Computed values

## CdHg₄As₂I₄ (P2₁, #4)
HSE06 results
theoretical smallest valence-to-conduction band separation at the same k-point: 1.63 eV
theoretical band gap with SOC: 1.48 eV

## barite-type barium selenate
HSE06 results
theoretical smallest valence-to-conduction band separation at the same k-point: 6.23 eV